First-principles data

alpha-Al2O3, chlorine–vacancy defect pair (ClO–VAl), charge +1, spin 1/2, about C1 symmetry, nucleus: Cl with 1 O at 1.67 Å and 2 Al at 2.55 to 2.57 Å, part of the defect, 2.26 Å from the atom with the most spin
functional: PBEsol on HSE06 geometries
remark: the ground state is unsure
CQ(³⁵Cl): -97.4 MHz
Voronoi atomic spin population ρ: 0.190 electrons

4H-SiC in #186, chlorine–hydrogen defect pair (Cl_C–H_i), 4H polytype, charge -1, spin 1/2, on the hexagonal site of C, about C1 symmetry, nucleus: Cl with 3 Si at 2.15 to 2.47 Å, part of the defect, 2.47 Å from the atom with the most spin
functional: PBEsol on HSE06 geometries
CQ(³⁵Cl): -17.7 MHz
Voronoi atomic spin population ρ: 0.019 electrons